Calculations on Sr₂Au₃Sn intermetallic (Imm2) with r2SCAN meta-GGA yield a CIELAB lightness L* of 76, a CIELAB a* (+ red, − green) of -2, a b* coordinate in CIELAB colour space of 1 and a CIELAB chroma C* of 3. Calculations on Hf₆ZnSe₂ (hafnium zinc selenide) (P-62m) with r2SCAN meta-GGA yield a CIELAB lightness L* of 80, a CIELAB a* (+ red, − green) of 1, a b* coordinate in CIELAB colour space of 5 and a CIELAB chroma C* of 5.